Simulation summary

1. crystalline InAs (F-43m) containing 6.25 C_As impurities per hundred As sites (1.1×10²¹ cm⁻³), neutral dopants in a periodic supercell, lattice constants fixed at the undoped r2SCAN+rVV10 values, without SOC: LAK on r²SCAN geometries (remark: not checked against measurements) M_rms·V_cell for dopant scattering of holes (q = 0.73 Å⁻¹, states 0.26 eV from Ev) 19 eV Å³
2. tantalum-doped 2H-WS2 (P63/mmc) at a doping concentration of 2.3×10²¹ cm⁻³ (12.5% of W sites), layered crystal in bulk form, neutral dopant superlattice, r2SCAN+rVV10 cell parameters of the undoped host, SOC excluded: LAK on r²SCAN+rVV10 geometries (remark: not checked against measurements) M_rms·V_cell for dopant scattering of holes (q = 1.14 Å⁻¹, states 0.96 eV from Ev) 83 eV Å³
3. crystalline InAs (F-43m) containing 6.25 Ge_As impurities per hundred As sites (1.1×10²¹ cm⁻³), neutral dopants in a periodic supercell, lattice constants fixed at the undoped r2SCAN+rVV10 values, without SOC: LAK on r²SCAN geometries (remark: not checked against measurements) M_rms·V_cell for dopant scattering of holes (q = 0.73 Å⁻¹, states 0.26 eV from Ev) 130 eV Å³
4. Fd-3m silicon host with aluminum impurities at 3.12% occupancy of the Si site (1.5×10²¹ cm⁻³), periodic neutral impurities, r2SCAN lattice of the undoped host, spin-orbit coupling neglected: TASK on r²SCAN geometries (remark: not checked against measurements) M_rms·V_cell for dopant scattering of holes (q = 0.82 Å⁻¹, states 0.32 eV from Ev) 110 eV Å³
5. 2H-WS2 (P63/mmc) with As on 2.08% of the S sites (7.7×10²⁰ cm⁻³), bulk layered crystal, periodic array of neutral dopants, at the undoped r2SCAN+rVV10 lattice, no spin-orbit coupling: TASK on r²SCAN+rVV10 geometries (remark: not checked against measurements) M_rms·V_cell for dopant scattering of holes (q = 0.66 Å⁻¹, states 0.67 eV from Ev) 44 eV Å³
6. InAs (F-43m) with Be on 6.25% of the In sites (1.1×10²¹ cm⁻³), periodic array of neutral dopants, at the undoped r2SCAN+rVV10 lattice, no spin-orbit coupling: r2SCAN meta-GGA (remark: not checked against measurements) M_rms·V_cell for dopant scattering of holes (q = 0.73 Å⁻¹, states 0.26 eV from Ev) 10 eV Å³
7. GaN (P63mc) with Be on 2.78% of the Ga sites (1.2×10²¹ cm⁻³), periodic array of neutral dopants, at the undoped r2SCAN lattice, no spin-orbit coupling: TASK on r²SCAN geometries (remark: not checked against measurements) M_rms·V_cell for dopant scattering of holes (q = 0.61 Å⁻¹, states 0.17 eV from Ev) 25 eV Å³
8. SiGe (space group F-43m) doped with 7.3×10²⁰ cm⁻³ Tl occupying 3.12% of the Ge sublattice, ordered-alloy model without spin-orbit coupling, periodic arrangement of neutral dopant atoms, undoped bulk r2SCAN cell dimensions: HSE06 on r²SCAN geometries (remark: not checked against measurements) M_rms·V_cell for dopant scattering of holes (q = 0.57 Å⁻¹, states 0.34 eV from Ev) 130 eV Å³
9. InP (space group F-43m) doped with 6.1×10²⁰ cm⁻³ Ge occupying 3.12% of the P sublattice, neutral dopants in a periodic supercell, lattice constants fixed at the undoped r2SCAN+rVV10 values, without SOC: LAK on r²SCAN geometries (remark: not checked against measurements) M_rms·V_cell for dopant scattering of holes (q = 0.53 Å⁻¹, states 0.23 eV from Ev) 140 eV Å³
10. crystalline Si3Ge (P-4m2) with 7.5×10²⁰ cm⁻³ of Al impurities at 6.25% Ge-site occupancy, ordered-alloy model without spin-orbit coupling, periodic arrangement of neutral dopant atoms, undoped bulk r2SCAN cell dimensions: TASK on r²SCAN geometries (remark: not checked against measurements) M_rms·V_cell for dopant scattering of holes (q = 0.57 Å⁻¹, states 0.32 eV from Ev) 83 eV Å³
11. crystalline SiGe (F-43m) containing 6.25 Tl_Si impurities per hundred Si sites (1.5×10²¹ cm⁻³), ordered-alloy model without spin-orbit coupling, periodic arrangement of neutral dopant atoms, undoped bulk r2SCAN cell dimensions: TASK on r²SCAN geometries (remark: not checked against measurements) M_rms·V_cell for dopant scattering of holes (q = 0.80 Å⁻¹, states 0.36 eV from Ev) 180 eV Å³
12. 4H-SiC (P63mc) with B on 0.781% of the Si sites (3.8×10²⁰ cm⁻³), periodic array of neutral dopants, site beside 4 C (hexagonal), at the undoped r2SCAN lattice, site symmetry 3m, no spin-orbit coupling: r2SCAN meta-GGA (remark: not checked against measurements; another form is close in energy, and other methods may prefer it) M_rms·V_cell for dopant scattering of holes (q = 0.31 Å⁻¹, states 0.06 eV from Ev) 96 eV Å³
13. Al-doped 4H-SiC (P6₃mc, 1.3×10²¹ cm⁻³, 2.78% of Si sites substituted), ordered array of neutral impurities on hexagonal (h) sites, 4 nearest-neighbor C, pure host's r2SCAN lattice, local symmetry 3m, spin-orbit coupling neglected: LAK on r²SCAN geometries (remark: not checked against measurements; another form is close in energy, and other methods may prefer it) M_rms·V_cell for dopant scattering of holes (q = 0.79 Å⁻¹, states 0.27 eV from Ev) 70 eV Å³
14. InP (space group F-43m) doped with 6.1×10²⁰ cm⁻³ C occupying 3.12% of the P sublattice, neutral dopants in a periodic supercell, lattice constants fixed at the undoped r2SCAN+rVV10 values, without SOC: TASK on r²SCAN geometries (remark: not checked against measurements) M_rms·V_cell for dopant scattering of holes (q = 0.53 Å⁻¹, states 0.23 eV from Ev) 34 eV Å³
15. SiGe (space group F-43m) doped with 8.7×10²⁰ cm⁻³ Al occupying 3.7% of the Ge sublattice, ordered-alloy model without spin-orbit coupling, periodic arrangement of neutral dopant atoms, undoped bulk r2SCAN cell dimensions: TASK on r²SCAN geometries (remark: not checked against measurements) M_rms·V_cell for dopant scattering of holes (q = 0.65 Å⁻¹, states 0.43 eV from Ev) 42 eV Å³
16. Fd-3m germanium host with boron impurities at 3.12% occupancy of the Ge site (1.4×10²¹ cm⁻³), neutral dopants on a regular lattice, r2SCAN cell of the dopant-free crystal, SOC off, L valley used for the CBM: LAK on r²SCAN geometries (remark: not checked against measurements) M_rms·V_cell for dopant scattering of holes (q = 0.78 Å⁻¹, states 0.40 eV from Ev) 21 eV Å³